{"compound": "C1 Dy1 F1 N2", "space_group": "Cmcm, No. 63", "method": "hybrid DFT (HSE06)", "remark": "4f levels left out", "calculated smallest valence-to-conduction band separation at the same k-point [eV]": 4.06, "calculated E_g (with SOC) [eV]": 4.04}
{"compound": "10H-SiC", "space_group": "P3m1, No. 156", "method": "hybrid DFT (HSE06)", "calculated smallest valence-to-conduction band separation at the same k-point [eV]": 4.12, "crystal density [g/cm^3]": 3.24, "ΔE vs. competing phases [meV per atom]": -276, "experiment": "SiC (cubic, F-43m): smallest direct gap 6.0 eV (300 K); SiC (moissanite (hexagonal), P63mc): density 3.2 g/cm³"}
{"compound": "Fe7 O18 Ti5", "space_group": "P1, No. 1", "method": "r2SCAN+U", "calculated smallest valence-to-conduction band separation at the same k-point [eV]": 0.93}
{"compound": "Ga2 Ge1 O5", "space_group": "P-1, No. 2", "method": "hybrid DFT (HSE06)", "calculated smallest valence-to-conduction band separation at the same k-point [eV]": 4.70, "calculated E_g (with SOC) [eV]": 4.62, "crystal density [g/cm^3]": 5.72, "ΔE vs. competing phases [meV per atom]": 17, "experiment": "Ga2 Ge1 O5 (Pnnm): density 4.98 g/cm³"}
{"compound": "Cd1 P1 Sb1 Sr2", "space_group": "Cmc21, No. 36", "method": "hybrid DFT (HSE06)", "calculated smallest valence-to-conduction band separation at the same k-point [eV]": 1.03}
{"compound": "Ag1 Na3 O2", "space_group": "Ibam, No. 72", "method": "hybrid DFT (HSE06)", "calculated smallest valence-to-conduction band separation at the same k-point [eV]": 2.50}
{"compound": "cubic Mg3P2", "method": "hybrid DFT (HSE06)", "calculated smallest valence-to-conduction band separation at the same k-point [eV]": 2.23, "experiment": "band gap 1.6 eV (approximate value)"}
{"compound": "Cu6 Ge1 O8", "space_group": "R-3m, No. 166", "method": "r2SCAN+U", "calculated smallest valence-to-conduction band separation at the same k-point [eV]": 0.95}